CsAgSe (space group P63/mmc)
functional: DFT-PBEsol
isotropic shear modulus μ (Hill approximation): 17.18 GPa
E_Hill: 43.70 GPa
c11: 73.59 GPa
c12: 34.39 GPa
c13: 13.41 GPa

Ba2TiS2Te2 (space group I4/mmm)
functional: SevenNet-l3i5 (machine-learned potential)
isotropic shear modulus μ (Hill approximation): 13.22 GPa
E_Hill: 34.73 GPa
c11: 81.32 GPa
c12: 36.34 GPa
c13: 12.52 GPa
c33: 32.81 GPa

Ir3Ni (space group R-3m)
functional: MACE-MPA-0 (machine-learned potential)
isotropic shear modulus μ (Hill approximation): 169.7 GPa
E_Hill: 436.9 GPa
c11: 638.2 GPa
c12: 251.9 GPa
c13: 197.4 GPa
c33: 536.2 GPa

Nb3W5 (space group I-4m2)
functional: PET-OMAD-S (machine-learned potential)
isotropic shear modulus μ (Hill approximation): 83.68 GPa
E_Hill: 224.7 GPa
c11: 347.3 GPa
c12: 188.9 GPa
c13: 177.5 GPa
c33: 354.5 GPa